DFT results

Task: estimate the DFT-PBEsol result for Cu3Ni2Rh2 (C2/m, No. 12).
Answer: net magnetic moment μ 0.34 μ_B/atom

Q: What does DFT (r2SCAN) give for As2FeRhSr (1 0 0) (I-4m2, No. 119) (d_slab = 4.0 Å)?
A: The net magnetic moment μ is 0.55 μ_B/atom.

Task: estimate the PBEsol+SOC result for ordered Rb0.5K0.5MnCl3 (Cmmm, No. 65).
Answer: net magnetic moment μ 1.00 μ_B/atom

Q: What does hybrid DFT (HSE06) give for a sheet of MnNb2S6 (C2/m) (1 layer) (remark: not the ground state)?
A: The net magnetic moment μ is 0.33 μ_B/atom.